At the r²SCAN level, Ru2Ni4AlGe5 (I4/mmm) shows a cell length a of 4.230 Å, a unit cell dimension c of 17.07 Å, a volumetric mass density of 8.992 g/cm3 and an average nearest-neighbor distance of 2.525 Å.
According to HISS, MnRh2Al3 (P4/mmm) (-0.75% biaxial strain in the (001) plane) has an average volume per atom of 14 Å³ per atom.